Computed values

Formula	System	Functional	Remark	(0/-2) charge transition level above the VBM of 4H-SiC [eV]
near-interfacial C atom occupying one Si site in a stack of SiO2 on the polar planes of 4H-SiC	5.2 Å inside the a-SiO2 layer, measured from interface 2 with the C-face (000-1) of 4H-SiC, site bonded to 4 O atoms	r²SCAN	one site in one model; one charge is only metastable; not converged with the cell's size; the same calculation in HSE06 missed its lab check	3.29